DFT results

r2SCAN molecular dynamics run on O/Cu(111) at a coverage of 9.1 atoms/nm², recoil ejection of O from the surface, O sitting 1.45 Å below the top atom, 4-fold coordinated to substrate Cu, one run after a 7.426 eV kick straight out along the normal, lateral cell area 0.66 nm², 0 K finished: local magnetic moment in the atomic spheres of the O at 5.8 fs = 0.00 Bohr magnetons, local magnetic moment in the atomic spheres of the O at 12.15 fs = 0.00 Bohr magnetons, local magnetic moment in the atomic spheres of the O at 18.14 fs = 0.73 Bohr magnetons, local magnetic moment in the atomic spheres of the O at 26.28 fs = 0.96 Bohr magnetons, local magnetic moment in the atomic spheres of the O at 35.59 fs = 1.13 Bohr magnetons, local magnetic moment in the atomic spheres of the O at 46.14 fs = 1.25 Bohr magnetons